Crystal  Space group  Case  Theory  Remark  Result
orthorhombic Cd3Zn2TeSe4  Imm2  -  r2SCAN meta-GGA  signs depend on the cell's orientation  d32 coefficient for second-harmonic generation -36.0 pm/V; d31 coefficient for second-harmonic generation 25.8 pm/V; d33 coefficient for second-harmonic generation -5.43 pm/V
tetragonal yttrium nickel borocarbide  I4/mmm  -  r2SCAN meta-GGA  -  sum of the elastic compliance constants s11 and s12 at 0 K 3.20 1/TPa; 0 K compliance matrix element S13 -1.52 1/TPa; 0 K compliance matrix element S33 4.99 1/TPa
monoclinic RbAuBr3  C2/m  CB electrons  r²SCAN + SOC  The undoped crystal's own electrons and holes change the coefficient by 10 μV/K or more up to 10¹⁹ per cm³ at 600 K and up to 10¹⁹ at 900 K, and the second set's often at heavier doping and lower temperature too. Those values hang on the gap, and on giving electrons and holes the same relaxation time. r2SCAN usually makes a gap too narrow. HSE06 gives these bands a gap of 0.76 eV  thermopower S with 1e+18 carriers/cm³ at 600 K -225 uV/K; thermopower S with 1e+19 carriers/cm³ at 600 K -300 uV/K; thermopower S with 1e+20 carriers/cm³ at 600 K -122 uV/K; thermopower S with 1e+21 carriers/cm³ at 600 K -39 uV/K
orthorhombic Sr3BiAs  Pmmn  CB electrons  r²SCAN + SOC  The undoped crystal's own electrons and holes change the coefficient by 10 μV/K or more up to 10¹⁸ per cm³ at 900 K, and the second set's often at heavier doping and lower temperature too. Those values hang on the gap, and on giving electrons and holes the same relaxation time. r2SCAN usually makes a gap too narrow. HSE06 gives these bands a gap of 0.89 eV  thermopower S with 1e+18 carriers/cm³ at 600 K -599 uV/K; thermopower S with 1e+19 carriers/cm³ at 600 K -406 uV/K; thermopower S with 1e+20 carriers/cm³ at 600 K -241 uV/K; thermopower S with 1e+21 carriers/cm³ at 600 K -124 uV/K
bixbyite In2O3  Ia-3  holes  HSE06 + SOC  The holes are so heavy that they may hop rather than move in bands, which the calculation assumes  thermopower S with 1e+18 carriers/cm³ at room temperature 804 uV/K; thermopower S with 1e+19 carriers/cm³ at room temperature 606 uV/K; thermopower S with 1e+20 carriers/cm³ at room temperature 408 uV/K; thermopower S with 1e+21 carriers/cm³ at room temperature 210 uV/K
Cs2Co3S4  Ibam  -  r2SCAN meta-GGA  -  Cs root mean square displacement (1D RMSD) at 298 K 0.135 Å; Co root mean square displacement (1D RMSD) at 298 K 0.107 Å; S root mean square displacement (1D RMSD) at 298 K 0.110 Å
triclinic BaZnSi3O8  P-1  300 K  r2SCAN meta-GGA  -  lattice contribution to the thermal conductivity parallel to a 1.4 W/m·K; κ_ph ∥ b 2.2 W/m·K; κ_ph ∥ c 1.4 W/m·K
monoclinic Sr3Ga10GeO20  C2/m  -  r2SCAN meta-GGA  has imaginary modes; without LO-TO splitting  highest-frequency Γ mode without LO–TO splitting 828 cm-1
tetragonal Co4Ni  I4/m  -  DFT (PBEsol)  -  current-weighted average electron MFP ⟨ℓ⟩ at room temperature 67 nm; current spin polarization (majority spin positive) 94 %
orthorhombic Ba2InGaSe5  Cmc21  300 K  r²SCAN+rVV10  -  phononic part of the thermal conductivity 0.86 W/m·K; isotope-pure lattice thermal conductivity (LTC) 0.87 W/m·K; lattice contribution to the thermal conductivity with 100 nm grains 0.73 W/m·K; lattice thermal diffusivity 0.62 mm²/s; isochoric heat capacity per unit volume 1.40 MJ/(m³ K); mode-heat-capacity-weighted average anharmonic linewidth as a percentage of frequency 3.9
tetragonal CaIrSi3  I4mm  -  r2SCAN meta-GGA  -  ω_p 4.5 eV; rms Fermi velocity √⟨v_F²⟩ 0.60 ×10⁶ m/s; Fermi-level density of states g(E_F) summed over spin 0.37 per eV per atom; λ_tr 0.61; phonon energy at which the cumulative transport electron-phonon coupling reaches half its total 20 meV; phonon energy at which the cumulative resistivity at 77 K reaches 50% of its total 16 meV
tetragonal Zn5SeS4  I-4m2  CB electrons  HSE06 + SOC  -  maximum power factor divided by relaxation time at room temperature 1.8 ×10¹⁰ W/(m K² s); maximum power factor divided by relaxation time at 600 K 4.8 ×10¹⁰ W/(m K² s); maximum power factor divided by relaxation time at 900 K 8.7 ×10¹⁰ W/(m K² s)
monoclinic Mg2HfO4  C2/m  -  r2SCAN meta-GGA  -  max. polar LO freq. 744 cm-1
tetragonal SrNiGe3  I4mm  -  r2SCAN meta-GGA  -  electron–phonon coupling constant λ 0.42; relative contribution of the three lowest phonon branches to λ 25 %; T_c 0.40 K; T_c (anisotropic) 0.45 K; McMillan T_c 0.45 K; Tc (Allen-Dynes) 0.46 K
Mg2NiO3  P-3m1  -  r²SCAN+U  -  minimum magnesium–oxygen bond distance d_min 2.09 Å; minimum nickel–oxygen bond distance d_min 2.10 Å
tetragonal Ti2NiRuSb2  I-42d  -  r2SCAN meta-GGA  signs depend on the cell's orientation  electro-optic coefficient r63 1.28 pm/V; electro-optic coefficient r41 1.15 pm/V
kesterite copper zinc germanium sulfide  -  -  r2SCAN meta-GGA  -  max. EO coefficient r_ij 3.76 pm/V; maximum electro-optic figure of merit n³r 88.4 pm/V; max. EO figure of merit n³r/ε_r (ε_r parallel to the field) 8.52 pm/V
tetragonal BaPd2P4  I4/mmm  holes  r²SCAN + SOC  The undoped crystal's own electrons and holes change the coefficient by 10 μV/K or more up to 10²¹ per cm³ at 300 K, up to 10²¹ at 600 K and up to 10²¹ at 900 K, and the second set's often at heavier doping and lower temperature too. Those values hang on the overlap, and on giving electrons and holes the same relaxation time. r2SCAN can close a real gap. HSE06 gives these bands no gap  thermopower S with 1e+18 carriers/cm³ at 900 K 31 uV/K; thermopower S with 1e+19 carriers/cm³ at 900 K 31 uV/K; thermopower S with 1e+20 carriers/cm³ at 900 K 32 uV/K; thermopower S with 1e+21 carriers/cm³ at 900 K 36 uV/K
monoclinic C4H10Hg2O6P2  P21/c  -  r²SCAN+rVV10  -  vibrational Helmholtz energy A_vib at 50 K 184 meV per atom; vibrational Helmholtz energy A_vib at 100 K 182 meV per atom; vibrational Helmholtz energy A_vib at 200 K 173 meV per atom; vibrational Helmholtz energy A_vib at 298 K 161 meV per atom; vibrational Helmholtz energy A_vib at 600 K 100 meV per atom; vibrational Helmholtz energy A_vib at 1000 K -19 meV per atom
Al4SbAs3  P-43m  -  r²SCAN + SOC  The undoped crystal's own electrons and holes change the coefficient by 10 μV/K or more up to 10¹⁸ per cm³ at 900 K, and the second set's often at heavier doping and lower temperature too. Those values hang on the gap, and on giving electrons and holes the same relaxation time. r2SCAN usually makes a gap too narrow. HSE06 gives these bands a gap of 1.21 eV  thermopower of the undoped material at 600 K assuming DOS-proportional scattering -765 uV/K; thermopower of the undoped material at 900 K assuming DOS-proportional scattering -523 uV/K
hexagonal CaAs2O6  P63/mcm  600 K  r2SCAN meta-GGA  -  phonon thermal conductivity in the a direction inside one 100 nm grain 8.1 W/m·K; phonon thermal conductivity in the b direction inside one 100 nm grain 8.1 W/m·K; c-axis κ_ph within one 100 nm crystallite 3.1 W/m·K
trigonal RbK2GdV2O8  P-3m1  -  r2SCAN meta-GGA  -  E above hull 2 meV per atom; E_coh 5.53 eV/atom; mass density 3.86 g/cm^3
orthorhombic PbTi2O5  Pmmn  -  r2SCAN meta-GGA  -  minimum titanium–oxygen bond distance d_min 1.70 Å; minimum lead–oxygen bond distance d_min 2.57 Å
monoclinic RbZn(HSeO3)2Cl  P2/c  -  r2SCAN meta-GGA  -  first moment of the normalized rubidium partial phonon density of states 77 cm-1; first moment of the normalized zinc partial phonon density of states 166 cm-1; first moment of the normalized hydrogen partial phonon density of states 1617 cm-1; first moment of the normalized selenium partial phonon density of states 243 cm-1; first moment of the normalized chlorine partial phonon density of states 136 cm-1; first moment of the normalized oxygen partial phonon density of states 428 cm-1
monoclinic Na2MgSiO4  Pc  -  r2SCAN meta-GGA  without LO-TO splitting  highest-frequency Γ mode without LO–TO splitting 952 cm-1
monoclinic Ba2Cu2Cd2S5  C2/m  -  r2SCAN meta-GGA  -  Ba root mean square displacement (1D RMSD) at 298 K 0.109 Å; Cu root mean square displacement (1D RMSD) at 298 K 0.138 Å; Cd root mean square displacement (1D RMSD) at 298 K 0.124 Å; S root mean square displacement (1D RMSD) at 298 K 0.111 Å
orthorhombic YCuZrS4  Imma  300 K  r2SCAN meta-GGA  -  lattice contribution to the thermal conductivity parallel to a 3.4 W/m·K; κ_ph ∥ b 2.6 W/m·K; κ_ph ∥ c 2.7 W/m·K
MnIn3O6  R-3  -  r²SCAN+U and HSE06  -  high-frequency dielectric constant ε_∞ 4.73; lattice contribution to the static dielectric constant 7.72; index of refraction (n) 2.18; Δn 0.006; below-gap reflectance 0.137; α_e 16.5 Å³ per formula unit
cubic double perovskite strontium aluminum tantalate  -  -  r2SCAN meta-GGA  -  heat of formation -3.37 eV/atom
hexagonal NdCuSi  P63/mmc  -  r2SCAN meta-GGA  -  phonon energy at which the cumulative resistivity at 77 K reaches 50% of its total 14 meV
monoclinic Sc6SiSe5  C2/m  -  r2SCAN meta-GGA  -  electrical resistivity at 300 K 29.0 μΩ·cm
NaBa4CuO4(CO3)2  I-42m  -  r2SCAN meta-GGA  -  Na root mean square displacement (1D RMSD) at 0 K 0.057 Å; Ba root mean square displacement (1D RMSD) at 0 K 0.037 Å; Cu root mean square displacement (1D RMSD) at 0 K 0.037 Å; C root mean square displacement (1D RMSD) at 0 K 0.055 Å; O root mean square displacement (1D RMSD) at 0 K 0.069 Å